DFT results

Compound	Space group	Method	Remark	Maximum zone-center phonon frequency (no LO-TO splitting) [cm-1]
SrCrAsO6	P312, trigonal	r²SCAN+U	without LO-TO splitting	725
Ag3Mg2F7	I4/mmm, tetragonal	r2SCAN	without LO-TO splitting	555
Nb2Si2O8(SO4)	Cc	r2SCAN	without LO-TO splitting	1253
BaNb2O6	C2/m, monoclinic	r2SCAN	without LO-TO splitting	850